tetragonal WSrO4 (I41/a) (on the lattice of BaWO4) was studied in HSE06+BSE, where its binding energy of the lowest direct exciton equals 2.144 eV, its energy of the lowest bright exciton equals 4.387 eV and its refractive index at 589 nm with excitons equals 1.883. Experimentally, unstrained WSrO4 (scheelite, I41/a) has a refractive index of 1.9267 (single crystal, at 435.8 nm, in the basal plane, minimum deviation prism).